Computed values

| formula | case | functional | remark | result |
|---|---|---|---|---|
| amorphous InGaZnO4 of low density (5.53 g/cm³) | Ga atom (bonded to 4 O; 3.09 Å from the defect) at an O vacancy holding two H (charge 0; as two H on metals; the missing O was bonded to 3 In and 1 Ga; nearest metals Ga at 1.9 Å, In at 2.3 Å, In at 2.4 Å, In at 2.8 Å and In at 3.6 Å) | HSE06 on r2SCAN geometries | such values missed their lab check; a learned potential made the glass; includes a lasting rearrangement of the glass | gallium-71 quadrupolar coupling C_Q 25.7 MHz |
| amorphous form of Ga₂O₃ | Ga atom (bonded to 5 O at 1.85 to 2.24 Å), defect-free, quenched sample 4 | DFT-r2SCAN | such values missed their lab check; a learned potential made the glass | gallium-71 quadrupolar coupling C_Q 14.5 MHz; EFG asymmetry parameter η 0.51 |